Simulation summary

With r2SCAN+SOC, we obtain for monoclinic InGa2AlN2As2 (Pm) (in the unit cell of InGa2AlN2P2) a density of states within about 0.2 eV of the Fermi energy of 0.098 states/eV per atom.
Calculations on orthorhombic NbRuIrCo (Pmmm) (+1.6% biaxial strain parallel to (001)) with GGA-PBEsol yield a V/N of 13.8 Å3/atom.
Calculations on tetragonal RbKCa2P2 (P4mm) with GGA-PBEsol yield a formation energy from the elements of -0.80 eV per atom.
With vdW-DF3-opt1, we obtain for rhombohedral hafnium disulfide (R-3m) a lowest Γ-point phonon frequency excluding acoustic modes (imaginary reported as negative) of 150.6 1/cm.